Calculated properties

| crystal | case | method | remark | result |
|---|---|---|---|---|
| AlSb (F-43m) with C on 6.25% of the Al sites (1.1×10²¹ cm⁻³) | periodic array of neutral dopants, at the undoped r2SCAN+rVV10 lattice, no spin-orbit coupling | LAK on r²SCAN geometries | not checked against measurements | computed mean energy of the in-gap dopant band (minority spin, VBM = 0) 1.00 eV; computed bottom of the dopant-induced minority-spin band in the bandgap, referenced to the top of the valence band 0.59 eV; computed in-gap impurity band (IB) upper edge for minority spin (VBM = 0) 1.12 eV; occupation of the minority-spin impurity band in the band gap 6 %; weight of the minority-spin in-gap impurity states on the C site 16 %; weight on the first coordination shell of C of the minority-spin impurity band (IB) within the bandgap 49 % |
| Ge-substituted AlAs (F-43m, Al-site dopant fraction 6.25%, dopant concentration 1.4×10²¹ cm⁻³) | periodic neutral impurities, r2SCAN lattice of the undoped host, spin-orbit coupling neglected | TASK on r²SCAN geometries | not checked against measurements | computed mean energy of the in-gap dopant band (minority spin, VBM = 0) 2.39 eV; computed bottom of the dopant-induced minority-spin band in the bandgap, referenced to the top of the valence band 2.16 eV; computed in-gap impurity band (IB) upper edge for minority spin (VBM = 0) 2.49 eV; occupation of the minority-spin impurity band in the band gap 2 %; weight of the minority-spin in-gap impurity states on the Ge site 32 %; weight on the first coordination shell of Ge of the minority-spin impurity band (IB) within the bandgap 44 % |
| orthorhombic Pmc2₁ MgZnO2 with Sb at 2.6×10²¹ cm⁻³ on 12.5% of Zn sites | chemically ordered alloy, neutral supercell dopants, host r2SCAN lattice constants, m site symmetry, SOC neglected | TASK on r²SCAN geometries | not checked against measurements; the host is distorted throughout the cell; another form is close in energy, and other methods may prefer it | computed mean energy of the in-gap dopant band (minority spin, VBM = 0) 1.37 eV; computed bottom of the dopant-induced minority-spin band in the bandgap, referenced to the top of the valence band 1.10 eV; computed in-gap impurity band (IB) upper edge for minority spin (VBM = 0) 1.47 eV; occupation of the minority-spin impurity band in the band gap 100 %; weight of the minority-spin in-gap impurity states on the Sb site 27 %; weight on the first coordination shell of Sb of the minority-spin impurity band (IB) within the bandgap 60 % |